Calculated properties

At the r2SCAN level, HgRu2Y3 in P4/mmm shows a states at the Fermi level per eV per atom of its element (Y 4d) of 0.49, a states at the Fermi level per eV per atom of its element (Ru 4d) of 0.46 and a states at the Fermi level per eV per atom of its element (Hg 5d) of 0.024.

According to r2SCAN, Zn2AgRu in P4/mmm has a states at the Fermi level per eV per atom of its element (Ru 4d) of 1.03, a states at the Fermi level per eV per atom of its element (Ag 4d) of 0.034 and a states at the Fermi level per eV per atom of its element (Zn 3d) of 0.016.

According to r2SCAN, NbRhZn2 in Pmmn has a states at the Fermi level per eV per atom of its element (Nb 4d) of 0.65, a states at the Fermi level per eV per atom of its element (Rh 4d) of 0.19 and a states at the Fermi level per eV per atom of its element (Zn 3d) of 0.010.

According to r2SCAN, AlRh2Mg4Si in P-6m2 has a states at the Fermi level per eV per atom of its element (Rh 4d) of 0.33, a states at the Fermi level per eV per atom of its element (Al 3p) of 0.62 and a states at the Fermi level per eV per atom of its element (Si 3p) of 0.51.